First-principles data

Q: What does harmonic transition-state theory on r2SCAN+rVV10//rev-vdW-DF2 give for *MoF₅ → *MoF₄ + *F over Mo(111) (remark: the same calculation in rev-vdW-DF2 missed its lab check on barriers; it probably has a faster way to split; no saddle, as the path falls straight to the products; a reactant or product has no intact minimum; further bonds break past the saddle)?
A: The log10 of the reaction probability per incident gas molecule at 300 °C is 0.0.

Task: estimate the harmonic transition-state theory on r2SCAN+rVV10//rev-vdW-DF2 result for the reaction RuCp2* → Ru(Cp)* + (Cp)* on Ru(0001) precovered with 10.1 O per nm² (1.59 nm² surface supercell) (remark: the same calculation in rev-vdW-DF2 missed its lab check on clean surfaces' barriers; DFT didn't follow the whole path; may be too fast, as any rise to the separated fragments isn't counted).
Answer: base-10 logarithm of the reaction probability per incident gas molecule at 300 °C, if not blocked by the layer -10.8